{"formula": "bare m-HfO2(001) surface", "case": "surface O atom (bonded to 2 Hf, and to Cl of the adsorbate; 0.1 Å above the adsorbate-free surface's top heavy atom) beside reacted Cl2 (split into Cl (on Hf) and Cl (on O)), surface coverage 0.95 nm⁻²", "xc": "r²SCAN ΔSCF on r²SCAN+rVV10 geometries", "remark": "its lab check passed, but had no case like this; the surface is metastable, as it has a lower form; other products may be lower; less sure, as electrons probably drifted into a level that the hole pulls down", "binding energy E_b of the oxygen 1s level with respect to the vacuum level of the surface without adsorbates (calibrated to one measured line) [eV]": 538.07, "XPS chemical shift of O 1s from the substrate component [eV]": 2.02, "final-state relaxation term in BE(O 1s) − BE(substrate O 1s) [eV]": 0.23}
{"formula": "α-cristobalite SiO2(101) with 4.9 Q³ silanols/nm²", "case": "O atom (in C4H10GaO3; bonded to O and Ga; accepting an H bond from O) of the adsorbed product of the step O-GaEt2* + O3 → O-GaEt(OOOEt)* (earlier: GaEt3 binds at O-H and loses Et as C2H6), surface coverage 0.61 nm⁻²", "xc": "PBEsol ΔSCF on r²SCAN+rVV10 geometries", "remark": "its lab check passed, but had no case like this; the product may have lower forms", "binding energy E_b of the oxygen 1s level with respect to the vacuum level of the surface without adsorbates (calibrated to one measured line) [eV]": 537.71, "XPS chemical shift of O 1s from the substrate component [eV]": -0.23}